| Compound | System | Theory | Remark | Spin-spin dipolar zero-field splitting parameter D [MHz] | Magnitude of the zero-field splitting parameter E (spin-spin contribution only) [MHz] |
|---|---|---|---|---|---|
| 4H-silicon carbide | complex of substitutional Mg on the Si site and substitutional Mg on the Si site, 4H polytype, charge 0, spin 2, on the hexagonal site of Si and the quasi-cubic site of Si, about C1 symmetry | PBEsol on HSE06 geometries | such values missed their lab check; a state with opposed spins is lower; the ground state is unsure; not corrected for spin contamination; values under 150 MHz may be the supercell's | 413 | 20 |